First-principles data

La₂YCoBi (No. 123) by r2SCAN+rVV10 -> average Bader volume per La atom 25.7 Å^3, average Bader volume per Y atom 19.0 Å^3, average Bader volume per Co atom 21.6 Å^3, average Bader volume per Bi atom 49.8 Å^3
BaAg₂In₄ (No. 65) by DFT (r2SCAN) -> Ba-5d N(EF) per eV per Ba atom 0.44, Ag-4d N(EF) per eV per Ag atom 0.040, In-5s N(EF) per eV per In atom 0.086, In-5p N(EF) per eV per In atom 0.31
MnIrPtAl (No. 119) by DFT (r2SCAN) -> magnitude of the Mn spin magnetic moment with spin-orbit coupling 3.84 μ_B
ordered Ta₀.₇₅Nb₀.₂₅ (No. 225) by DFT (r2SCAN) -> formation energy 0.0 eV/atom
Sr2LaY (P4mm) by DFT (r2SCAN) -> volume-normalized absorption cross section of a small nanosphere in water (400–700 nm) 34 μm²/μm³, volume-normalized absorption cross section of a small nanosphere in water (700–1350 nm) 6.4 μm²/μm³
Sr₂MnTiO₆ (No. 123) by r2SCAN+U shifted to the HSE06 gap -> calculated excess of the optical onset over the energy gap 0.49 eV, direct absorption onset at α = 10 μm⁻¹ 3.26 eV, optical absorption coefficient for vertical transitions at a wavelength of 589 nm 0.00 per μm, ideal solar cell efficiency for a 0.5 μm thick absorber with direct absorption only 5.5 %
Na₂Mn₂Cl₃F₃ (No. 155) by r2SCAN+U -> CBM effective mass 0.48 m₀
AcBiPa₂O₈ (No. 47) by DFT (r2SCAN) -> number of electrons in occupied 5f states per Ac atom 0.5, occupied Ac 5f band centre relative to the VBM -2.40 eV, number of electrons in occupied 6d states per Pa atom 1.5, occupied Pa 6d band centre relative to the VBM -3.75 eV, number of electrons in occupied 5f states per Pa atom 1.4, occupied Pa 5f band centre relative to the VBM -2.19 eV
SOCl₂ (No. 14) by r2SCAN+rVV10 -> average S Bader charge 1.77 e, average Cl Bader charge -0.26 e, average O Bader charge -1.25 e
Ti2Mo4Al3C3 (C2/c) by DFT (r2SCAN) -> Ti-3d N(EF) per eV per Ti atom 0.54, Mo-4d N(EF) per eV per Mo atom 0.82, Al-3p N(EF) per eV per Al atom 0.11, C-2p N(EF) per eV per C atom 0.075
CaLaAuSe3 (Cmcm) by r2SCAN+rVV10 -> occupied Se 4p band centre relative to the VBM -2.45 eV
K₂AcIO₆ (No. 225) by DFT (r2SCAN) -> number of electrons in occupied 3p states per K atom 6.0, occupied K 3p band centre relative to the VBM -11.95 eV, number of electrons in occupied 6d states per Ac atom 1.2, occupied Ac 6d band centre relative to the VBM -2.76 eV, number of electrons in occupied 5f states per Ac atom 0.5, occupied Ac 5f band centre relative to the VBM -2.03 eV